DFT results

An O atom (bonded to 3 In; 3.04 Å from the defect) at interstitial H (charge -1; as a hydroxyl; nearest metals Zn at 2.6 Å, In at 2.8 Å, In at 2.8 Å, Zn at 2.9 Å and Zn at 3.1 Å) in low-density amorphous InGaZnO4 (4.75 g/cm³) was studied in DFT-r2SCAN (remark: not checked against measurements; a learned potential made the glass; it may ionize in a larger cell; metals trap two of the electrons, and in HSE06 such forms are almost never as stable as charge +1; without the cell's charged background, about 0.2 eV higher per unit of positive charge; with the core hole its sign may differ), where its initial-state O 1s binding energy relative to the average for oxygen in the defect-free film equals -0.58 eV and its O 1s binding energy shift in the initial-state approximation, relative to the same atom without the defect equals -0.17 eV.